Calculated properties

| Compound | Functional | Remark | Energy of formation from CH4(g) and H2(g) [eV] |
|---|---|---|---|
| CCCHCC adsorbate on the aluminum-terminated (001) face of θ-CuAl2 | RPBE//rev-vdW-DF2 | the same calculation in rev-vdW-DF2 missed its lab check | 9.20 |